First-principles data

formula & space group & system & theory & remark & shortest Co–As bond length, q = +2 [Å] \\
\hline
ordered In$_{0.75}$Al$_{0.25}$As & P$\bar{4}$3m, #215 & point defect Co$_{\mathrm{i}}$, atomically ordered alloy & DD-RSH-CAM & this charge state isn't settled & 2.55 \\